Computed values

We ran DFT (PBEsol) on the (010) surface of Ti6C5O in C2/m (13.6 Å film) and found that its work function is 4.04 eV.
We ran PET-OMAD-S (machine-learned potential) on the point defect As_Sb in Sn2LaSb in P4/mmm, tetragonal (1 out of 8) and found that its substitution energy is -0.13 eV.
We ran r2SCAN+SOC on Cd2Al10Ag3Au9Sr6 in P2, monoclinic (far configuration) (remark: doubtful: it includes the strain energy of another functional's geometry) and found that its interaction energy of the pair (negative for attraction) is 0.087 eV.
When the neutral point defect V_Pb in HgPb2S2I2 in C2/m, monoclinic (35 atoms/cell) is calculated with DFT-LDA, the theoretical widest gap near the Fermi level is 1.983 eV and the theoretical gap between filled and empty levels is 0.000 eV.
We ran PBE0 on RuBaO4 in P2_1/c, monoclinic and found that its theoretical widest gap near the Fermi level is 3.019 eV, its theoretical gap between filled and empty levels is 3.019 eV and its largest spin moment on one atom is 0.945 μB.
When Al3Ga2Sc3N8 in P3m1, trigonal is calculated with HISS, the theoretical widest gap near the Fermi level is 4.610 eV and the theoretical gap between filled and empty levels is 4.610 eV.
When TiOs2Si in Fm-3m is calculated with DFT (r2SCAN), the lattice constant a is 6.009 Å, the density is 13.97 g/cm³, the mean distance to the nearest neighbour is 2.602 Å and the mean distance from Os to its 8 nearest neighbours is 2.602 Å.
When WP4(001) in C2/c, monoclinic (8.1 Å thick) is calculated with DFT (PBEsol), the density of states within about 0.2 eV of the Fermi level is 0.417 states/eV per atom.
We ran DFT (r2SCAN) on Al2NiRu2Nb(010) in Amm2, orthorhombic (4.2 Å thick) and found that its work function is 4.62 eV.
When the point defect Zn_Co in OsCoF6 in R-3, rhombohedral (1 out of 4) is calculated with r2SCAN+rVV10 (remark: doubtful: the run may have ended in a false, metastable or unconverged electronic or spin state), the substitution energy is -1.43 eV.
We ran MEAM (force field) on the (001) surface of Fe2Pt in I41/amd (22.6 Å film) and found that its surface energy is 2.81 J/m2.
When Ga2Al3O8 in C2/m is calculated with DFT (r2SCAN), the volume is 9.7 Å³/atom.
We ran DFT (PBEsol) on Si4CSn3 in Cm, monoclinic and found that its density is 4.955 g/cm³, its mean distance to the nearest neighbour is 2.250 Å, its lattice constant a is 17.57 Å, its lattice constant b is 3.031 Å, its lattice constant c is 6.060 Å and its β of the conventional cell is 93.64 °.
We ran DFT (PBEsol) on the (110) surface of HfIrCoIn in F-43m (6.7 Å film) and found that its surface energy is 1.86 J/m2.
When SnGe2(001) in Cmcm, orthorhombic (hydrogen-terminated film, 3.4 Å thick) is calculated with DFT (PBEsol), the electron affinity is 4.21 eV.
We ran r2SCAN+SOC on CuYP(11-20) in P-6m2, hexagonal (11.7 Å thick) and found that its work function is 3.85 eV.